Computed values

Crystal	Symmetry	System	Method	Remark	Result
TiVC₂	R3̄m	+3.38% [11̄00]/[0001] shear strain	GGA-PBE	-	average nearest-neighbour interatomic distance 2.074 Å; minimum first-shell coordination distance d_min of Ti 2.113 Å; first-shell Ti bond distance (max.) 2.164 Å
β-lithium aluminum hydride	-	uniaxial ε_[001] = +2%, ε_⊥ = 0	GGA-PBEsol	-	average nearest-neighbour interatomic distance 1.714 Å; minimum first-shell coordination distance d_min of Li 2.014 Å; first-shell Li bond distance (max.) 2.152 Å
NiAs-type CrTe	P63/mmc	+1.8% shear strain between [1-100] and [0001]	GGA-PBE	-	average nearest-neighbour interatomic distance 2.826 Å; minimum first-shell coordination distance d_min of Te 2.823 Å; first-shell Te bond distance (max.) 2.870 Å
Li₂Ca₂SbAs	Pmm2	uniaxial ε_[100] = +2.4%, ε_⊥ = 0	GGA-PBE	-	average nearest-neighbour interatomic distance 2.763 Å; minimum first-shell coordination distance d_min of Ca 3.228 Å; first-shell Ca bond distance (max.) 3.491 Å
NiV₂S₄	C2/m	+2.25% [100]/[010] shear strain	GGA-PBE	-	average nearest-neighbour interatomic distance 2.320 Å; minimum first-shell coordination distance d_min of V 2.300 Å; first-shell V bond distance (max.) 2.861 Å
HfPtS₂Te₂	-	2D slab	GGA-PBE	-	average nearest-neighbour interatomic distance 2.546 Å; thickness d from the bottommost to the topmost atom 3.328 Å; lattice parameter a 3.784 Å; cell length b 6.322 Å; average distance from the Hf site to its 6 nearest neighbors 2.719 Å
Li₃LaBi₂	P3̄m1	ε_biax = +2% in the (0001) plane, all other strains zero	GGA-PBEsol	-	average nearest-neighbour interatomic distance 2.958 Å; minimum first-shell coordination distance d_min of La 3.339 Å; first-shell La bond distance (max.) 3.813 Å
ordered Ba₀.₅Sr₀.₅O	R3̄m	+2.25% [0001]/[112̄0] shear strain	LDA	-	average nearest-neighbour interatomic distance 2.587 Å; minimum first-shell coordination distance d_min of O 2.557 Å; first-shell O bond distance (max.) 2.729 Å
La₂PbS₄	I4̄2d	uniaxial ε_[110] = +3%, ε_⊥ = 0	GGA-PBE	-	average nearest-neighbour interatomic distance 2.918 Å; minimum first-shell coordination distance d_min of Pb 3.002 Å; first-shell Pb bond distance (max.) 3.281 Å
Sn₃S₅Se	P3m1	ε_biax = +1.5% in the (0001) plane, all other strains zero	PBE+D3(BJ)	-	average nearest-neighbour interatomic distance 2.619 Å; minimum first-shell coordination distance d_min of Sn 2.606 Å; first-shell Sn bond distance (max.) 2.703 Å
TiSiC₂	R3m	ε_biax = +1.5% in the (0001) plane, all other strains zero	GGA-PBEsol	-	average nearest-neighbour interatomic distance 1.944 Å; minimum first-shell coordination distance d_min of Si 1.911 Å; first-shell Si bond distance (max.) 1.945 Å
Ga₂CS	P3m1	ε_biax = +3.6% in the (101̄0) plane, all other strains zero	GGA-PBEsol	doubtful	average nearest-neighbour interatomic distance 2.110 Å; minimum first-shell coordination distance d_min of Ga 2.002 Å; first-shell Ga bond distance (max.) 2.092 Å
SiC₃	Imm2	lattice fixed to that of GeC₃	GGA-PBEsol	-	average nearest-neighbour interatomic distance 1.653 Å; average distance from the Si site to its 4 nearest neighbors 1.916 Å
In2Te3	-	sheet, on the lattice of Sb2Te3	GGA-PBE	-	average nearest-neighbour interatomic distance 2.967 Å; thickness d from the bottommost to the topmost atom 7.032 Å; average distance from the In site to its 6 nearest neighbors 3.055 Å
FePtNi₆	P4/mmm	ε_biax = +4.5% in the (001) plane, all other strains zero	GGA-PBEsol	-	average nearest-neighbour interatomic distance 2.536 Å; minimum first-shell coordination distance d_min of Pt 2.613 Å; first-shell Pt bond distance (max.) 2.623 Å
ZrSnN2Cl2	-	sheet, +2% biaxial strain in its plane	GGA-PBEsol	-	average nearest-neighbour interatomic distance 2.322 Å; thickness d from the bottommost to the topmost atom 6.311 Å; minimum first-shell coordination distance d_min of N 2.118 Å; first-shell N bond distance (max.) 2.267 Å
In2GaAlP4	P-4m2	+1% biaxial strain in the (001) plane, other dimensions held	r²SCAN	-	average nearest-neighbour interatomic distance 2.441 Å; minimum first-shell coordination distance d_min of P 2.402 Å; first-shell P bond distance (max.) 2.551 Å
ordered Sn₀.₅Ge₀.₅Se	R3̄m	uniaxial ε_[112̄0] = +3.6%, ε_⊥ = 0	GGA-PBEsol	-	average nearest-neighbour interatomic distance 2.845 Å; minimum first-shell coordination distance d_min of Se 2.810 Å; first-shell Se bond distance (max.) 2.999 Å
HfNbN₂	P4/mmm	lattice fixed to that of HfZrN₂	GGA-PBEsol	-	average nearest-neighbour interatomic distance 2.225 Å; average distance from the Nb site to its 6 nearest neighbors 2.254 Å
GeSiO4	P21	-	GGA-PBEsol	doubtful	average nearest-neighbour interatomic distance 1.665 Å
CdGeN₂ (cadmium germanium nitride)	P2₁/c	lattice fixed to that of ZnGeN₂	GGA-PBE	-	average nearest-neighbour interatomic distance 1.892 Å; average distance from the Cd site to its 4 nearest neighbors 2.151 Å
ilmenite-type MnSnO3	R-3	+1.5% uniaxial strain along [1-100], other dimensions held	GGA-PBEsol	-	average nearest-neighbour interatomic distance 2.069 Å; minimum first-shell coordination distance d_min of Sn 2.056 Å; first-shell Sn bond distance (max.) 2.142 Å
Sr4Hf3O10	I4/mmm	on the lattice of Sr4Ti3O10	GGA-PBE	-	average nearest-neighbour interatomic distance 2.115 Å; average distance from the Hf site to its 6 nearest neighbors 1.990 Å
Pb2SnSe3	P-3m1	on the lattice of Pb2SnS3	GGA-PBEsol	-	average nearest-neighbour interatomic distance 2.911 Å; average distance from the Se site to its 6 nearest neighbors 2.923 Å